Simulation summary

When C12H16Cl2AuN4O2 in No. 2 (at 4 GPa) is calculated with optB88-vdW (remark: doubtful: the average over energy may be far from the value at the Fermi level itself, and can even change the other way), the N(E) within ~0.4 eV of E_F is 0.073 states/eV per atom.
We ran DFT-LDA on BaSb4O6 in No. 123 (using the BaV4O6 cell parameters) and found that its N(E) within ~0.4 eV of E_F is 0.149 states/eV per atom.
When NbSn3Se6Te2 in No. 156 is calculated with HSE06+D3(BJ), the N(E) within ~0.4 eV of E_F is 0.451 states/eV per atom.
When Ti8FeCo3In4 in P1 is calculated with optB88-vdW, the N(E) within ~0.4 eV of E_F is 0.907 states/eV per atom.
We ran r2SCAN meta-GGA on In5GaN4Sb2 in Pmm2 and found that its N(E) within ~0.4 eV of E_F is 0.156 states/eV per atom.
When Zr3Co3Zn2Hg in No. 38 (-1.5% equibiaxial strain in (001)) is calculated with HISS, the N(E) within ~0.4 eV of E_F is 0.350 states/eV per atom, the spin polarization near the Fermi level is 18.57 % and the largest on-site spin moment is 1.828 μB.
When ordered Nb3Mo0.25W0.75 in No. 139 (ε_biax = +1% in the (001) plane, all other strains zero) is calculated with r2SCAN meta-GGA, the N(E) within ~0.4 eV of E_F is 1.106 states/eV per atom, the total energy per atom referenced to zero strain is 4.422 meV atom⁻¹ and the mean biaxial stress (tension positive) is 4.344 GPa.
When Sc6Bi2SbTe3 in No. 12 is calculated with DFT-LDA, the N(E) within ~0.4 eV of E_F is 0.591 states/eV per atom.
When Zr2TiCo2Si3 in No. 36 is calculated with HISS, the N(E) within ~0.4 eV of E_F is 0.432 states/eV per atom.
We ran LAK on cubic MgTi2O4 and found that its N(E) within ~0.4 eV of E_F is 0.600 states/eV per atom.
When La2Pt8NiPd in No. 191 (+2% equibiaxial strain in (10-10)) is calculated with DFT (PBEsol), the N(E) within ~0.4 eV of E_F is 0.742 states/eV per atom, the total energy per atom referenced to zero strain is 13.58 meV atom⁻¹ and the mean biaxial stress (tension positive) is 5.840 GPa.
When CoPdZrSi2 in F222 (I-4m2 order) is calculated with r2SCAN meta-GGA, the N(E) within ~0.4 eV of E_F is 0.596 states/eV per atom.
We ran r2SCAN meta-GGA on NbPd6Cu in No. 38 and found that its N(E) within ~0.4 eV of E_F is 0.694 states/eV per atom.
When ordered FeSi0.25Ge0.75 in No. 8 (nonmagnetic calculation) is calculated with DFT-LDA, the N(E) within ~0.4 eV of E_F is 1.195 states/eV per atom.
We ran r2SCAN meta-GGA on SrCa2Cr3Ni3P6 in No. 22 (at 3 GPa) and found that its N(E) within ~0.4 eV of E_F is 0.574 states/eV per atom.
We ran DFT-LDA on HfNbZr2Ti4As4 in No. 38 and found that its N(E) within ~0.4 eV of E_F is 0.649 states/eV per atom.